First-principles data

Crystal	Symmetry	Case	Method	Remark	Result
Si2ON2	Cmc21	Ga on Si's site	HSE	a further charge may be stable; a lower state may be missing; not checked against measurements	lowest stable charge state -3 e
gaseous TeO2Br	-	name: bromodioxotellurium	ωB97X-D3(BJ)	-	harmonic vibrational wavenumber (mode 1 of 6, in increasing order) 155 cm-1; harmonic vibrational wavenumber (mode 2 of 6, in increasing order) 182 cm-1; harmonic vibrational wavenumber (mode 3 of 6, in increasing order) 245 cm-1; harmonic vibrational wavenumber (mode 4 of 6, in increasing order) 282 cm-1; harmonic vibrational wavenumber (mode 5 of 6, in increasing order) 664 cm-1; harmonic vibrational wavenumber (mode 6 of 6, in increasing order) 834 cm-1